Crystal  Symmetry  Case  Functional  Energy relative to the unstrained cell [meV/atom]  Mean in-plane stress, positive in tension [GPa]
AgCuAl6  #123  (001)-plane biaxial strain: +1.6%, cell clamped out of plane  EAM (force field)  5.436  3.209